Calculated properties

[r2SCAN+rVV10 with HSE06 band edges] Pd3P2S8(0001) with a RbHoS2(0001) overlayer (remark: 4f levels left out): valence band offset ΔEv (positive if lower in Pd3P2S8) = 1.80 eV, conduction band offset ΔEc (positive if lower in Pd3P2S8) = 2.44 eV
[r2SCAN+rVV10] Nb2GaC(0001)/rhombohedral Al2O3(0001): shortest interfacial contact distance = 2.59 angstrom, interface dipole Δ = 1.65 eV
[r2SCAN+rVV10 with HSE06 band edges] Pt(100) on top of SnO(001) (remark: this method failed a lab check: a barrier's change between two metals on one substrate): ΦBn = 0.188 eV, ΦBp = 0.0539 eV
[r2SCAN+rVV10 with HSE06 band edges] MgTa2O6(100) with a CaO(100) overlayer: valence band offset ΔEv (positive if lower in MgTa2O6) = 3.61 eV, conduction band offset ΔEc (positive if lower in MgTa2O6) = 4.48 eV